First-principles data

Pt5 Rh2 (C2/m) (+1% uniaxial strain along [100]) was studied in MS-PBEl, where its density of states within about 0.2 eV of the Fermi energy equals 1.773 states/eV per atom.
Within DFT (PBEsol), Sb1 Te2 (C2/m) (on the lattice of AsTe2) is found to have a density of states within about 0.2 eV of the Fermi energy of 0.396 states/eV per atom.
Within r2SCAN meta-GGA, Al1 Re1 V2 (P42/mmc) is found to have a density of states within about 0.2 eV of the Fermi energy of 0.479 states/eV per atom.
Within SG4, Sc4PtNi2Al (R-3m) (-0.5% biaxial strain in the (0001) plane) is found to have a density of states within about 0.2 eV of the Fermi energy of 0.689 states/eV per atom, a strain energy Es of 0.536 meV atom⁻¹ and an average in-plane stress (σxx + σyy)/2 (tensile > 0) of -1.002 GPa.
Ag2 S4 Sb1 Sn1 (P2/m) was studied in rMS-RPBEl, where its density of states within about 0.2 eV of the Fermi energy equals 0.207 states/eV per atom.
Hf1 N1 Ti1 (P4/nmm) was studied in DFT-LDA, where its density of states within about 0.2 eV of the Fermi energy equals 0.532 states/eV per atom.
C1 V2 W1 (Cmcm) was studied in WC, where its density of states within about 0.2 eV of the Fermi energy equals 0.484 states/eV per atom.
Au1 Pd3 Ta4 (Pm) (-0.5% biaxial strain in the (100) plane) was studied in DFT-LDA, where its density of states within about 0.2 eV of the Fermi energy equals 0.728 states/eV per atom.
Ag1 In2 Sb1 (Amm2) (on the lattice of In2AuSb) was studied in HSE06 hybrid DFT (remark: doubtful), where its density of states within about 0.2 eV of the Fermi energy equals 0.270 states/eV per atom.
Within N12, Sn2CdHgSe4 (P2/m) is found to have a density of states within about 0.2 eV of the Fermi energy of 0.183 states/eV per atom.
Within DFT (PBEsol), WRh2Al3 (P4/mmm) is found to have a density of states within about 0.2 eV of the Fermi energy of 0.643 states/eV per atom.
Pd1 Pt1 (Amm2) (on the lattice of NiPt) was studied in optPBE-vdW, where its density of states within about 0.2 eV of the Fermi energy equals 1.763 states/eV per atom.
Within TPSS, Ag2 Ca3 N2 Rh2 Sr1 (Fmmm) is found to have a density of states within about 0.2 eV of the Fermi energy of 0.410 states/eV per atom.
Within HSE06 hybrid DFT, Al5 Ni3 Pt1 Ru1 (P4mm) is found to have a density of states within about 0.2 eV of the Fermi energy of 0.229 states/eV per atom.
Within r2SCAN meta-GGA, HfTi3Ge4 (Pmmm) is found to have a density of states within about 0.2 eV of the Fermi energy of 0.435 states/eV per atom.
Within DFT (PBEsol), Mo1 Ti3 (Imma) (remark: doubtful: the average over energy may be far from the value at the Fermi level itself, and can even change the other way) is found to have a density of states within about 0.2 eV of the Fermi energy of 1.425 states/eV per atom.
Ga1 Pd2 Pt1 (P4/mmm) was studied in LAK, where its density of states within about 0.2 eV of the Fermi energy equals 0.869 states/eV per atom and its mean carrier speed at the Fermi energy equals 3.356 10⁵ m/s.
Pb2 Ru2 Sr1 (I4/mmm) was studied in DFT (PBEsol), where its density of states within about 0.2 eV of the Fermi energy equals 0.722 states/eV per atom.
Within DFT (PBEsol), Mn5 Ta4 Ti1 (P4/mmm) is found to have a density of states within about 0.2 eV of the Fermi energy of 0.609 states/eV per atom, a Voigt–Reuss–Hill shear modulus of 106.0 GPa, a modulus of elasticity (Hill average) of 277.7 GPa, an elastic stiffness c11 of 464.9 GPa, an elastic stiffness c12 of 133.9 GPa and an elastic stiffness c13 of 133.7 GPa.
Within BEEF-vdW, Y2Zr2Se3S3 (Pm) (remark: doubtful) is found to have a density of states within about 0.2 eV of the Fermi energy of 0.283 states/eV per atom.
Fe1 Hf1 Ir2 (P4/mmm) was studied in DFT-LDA, where its density of states within about 0.2 eV of the Fermi energy equals 1.052 states/eV per atom, its mean carrier speed at the Fermi energy equals 3.631 10⁵ m/s, its spin polarisation in the vicinity of the Fermi level equals -45.79 % and its largest local spin magnetic moment μ_spin equals 1.496 Bohr magnetons.
Within r2SCAN meta-GGA, In2 Mg1 Se6 Si1 (R-3) (on the lattice of MgLa2SiSe6) is found to have a density of states within about 0.2 eV of the Fermi energy of 0.140 states/eV per atom.
Within DFT-LDA, Ba3 Ga1 In2 Mg3 (P-62m) (+3% biaxial strain in the (11-20) plane, other dimensions held) is found to have a density of states within about 0.2 eV of the Fermi energy of 0.955 states/eV per atom.
Within DFT-LDA, Si2 W1 Zn1 (I-4m2) (on the lattice of WZnAl2) is found to have a density of states within about 0.2 eV of the Fermi energy of 0.617 states/eV per atom and a mean carrier speed at the Fermi energy of 4.182 10⁵ m/s.